Computed values

the Rh3Ir (100) surface (I4/mmm) (7.6 Å thin film) was studied in r²SCAN, where its WF equals 5.25 eV.
Within HISS, the V3Ti2Si4 (010) surface (P21/c) (12.8 Å thin film) is found to have a WF of 3.67 eV.
The (100) surface of La2Pd4P3 (I-4m2) (8.3 Å film) was studied in r²SCAN, where its WF equals 3.93 eV.
Within r²SCAN, the CuZrHfSi4 (001) surface (Cmcm) (7.3 Å thin film) is found to have a WF of 4.36 eV.
Within PBEsol, the Si7C (100) surface (I-42m) (5.2 Å thin film) is found to have a WF of 4.76 eV.
Within PBEsol, the (001) surface of WPt3 (Pmmn) (9.7 Å film) is found to have a WF of 5.36 eV.
the In3AuNi2Y3 (10-10) surface (P-62m) (6.5 Å thin film) was studied in AM05, where its WF equals 2.75 eV.
The (100) surface of BaSr2Pd2 (Cmc21) (6.7 Å film) was studied in HSE06, where its WF equals 2.47 eV.
Within PBEsol, the (010) surface of Ba3CaMg (Cmcm) (12.1 Å film) is found to have a WF of 2.44 eV.
The (101) surface of RhPt (P4/nmm) (10.2 Å film) was studied in r²SCAN, where its WF equals 5.17 eV.
the Ag3Zr2 (100) surface (P4/nmm) (3.5 Å thin film) was studied in r2SCAN+D3(BJ)-ATM, where its WF equals 3.74 eV.
the Al2AgCo (100) surface (I-4m2) (11.0 Å thin film) was studied in LDA, where its WF equals 4.17 eV.